Computed values

Q: What does r2SCAN on r2SCAN+rVV10 geometries give for the adsorbed product of the step O-H* + W(NtBu)2(NMe2)2 → O-W(NtBu)2(NMe2)* + HNMe2 on α-cristobalite SiO2(101) with 4.9 single silanols per nm² (coverage 0.61 per nm²) (remark: the product may have lower forms)?
A: The ΔE_vac (adsorbate-covered minus adsorbate-free surface) is -0.60 eV.